{"formula": "Cu2FeGeS4", "sg": "I-42m", "case": "+0.8% uniaxial strain along [001]", "lab value": "unstrained Cu2FeGeS4 (briartite, stannite type, I-42m): a = 5.325, c = 10.53 Å; unstrained Cu2FeGeS4 (tetragonal, I-42m): density 4.25 g/cm³ (experimental density)", "xc": "PBE", "remark": "not the ground state", "cell length a [Å]": 5.318, "length of lattice vector c [Å]": 10.65, "theoretical density [g/cm³]": 4.231, "nearest-neighbor distance averaged over all atoms [Å]": 2.302, "minimum first-shell distance around Fe [Å]": 2.301, "largest Fe–ligand distance in the first coordination shell [Å]": 2.301}
{"formula": "Pb2ZrTiO6", "sg": "P4mm", "case": "-3.6% biaxial strain in the (110) plane", "xc": "PBEsol", "cell length a [Å]": 5.607, "length of lattice vector c [Å]": 4.118, "theoretical density [g/cm³]": 8.347, "nearest-neighbor distance averaged over all atoms [Å]": 2.025, "minimum first-shell distance around Zr [Å]": 1.963, "largest Zr–ligand distance in the first coordination shell [Å]": 2.155}
{"formula": "ZrSi3O8", "sg": "#42", "case": "-3% uniaxial strain along [001]", "xc": "PBE", "cell length a [Å]": 5.521, "unit cell dimension b [Å]": 13.21, "length of lattice vector c [Å]": 13.61, "theoretical density [g/cm³]": 2.031, "nearest-neighbor distance averaged over all atoms [Å]": 1.647, "minimum first-shell distance around O [Å]": 1.614}
{"formula": "PdPt2IrSi4", "sg": "#6", "xc": "r2SCAN", "cell length a [Å]": 5.524, "unit cell dimension b [Å]": 3.561, "length of lattice vector c [Å]": 6.012, "theoretical density [g/cm³]": 11.25, "nearest-neighbor distance averaged over all atoms [Å]": 2.410, "β angle of the conventional unit cell [degrees]": 90.42}